DFT results

formula	symmetry	theory	result
hexagonal BeB$_{2}$	P6$_{3}$mc, no. 186	r2SCAN	net spin moment 0.0 μB/atom
tetragonal ZnCN$_{2}$	I-4m2, no. 119	a calculation of effective masses (r2SCAN on HSE06's structure, without spin-orbit coupling)	hole effective mass in the lightest direction 0.53 m_0; maximum eigenvalue of the hole effective-mass tensor 1.43 m_0; vertical energy spacing from the valence band edge to the next band below 0.00 eV; smallest r²SCAN direct gap between the first and second conduction bands near the band edge 3.26 eV; closest approach in energy of the top valence band to the next lower band around the VBM 0.00 eV